{"compound": "a-Hf0.5Y0.5O0.768N0.654", "method": "DFT-r2SCAN", "remark": "a learned potential made the glass", "static relative permittivity ε_r": 23.1}